the ZrCl2 homobilayer was studied in r2SCAN+rVV10 (remark: this method failed a lab check: normal stiffness), where its layer-breathing force constant per unit area (Kz) equals 58.7 GPa/nm.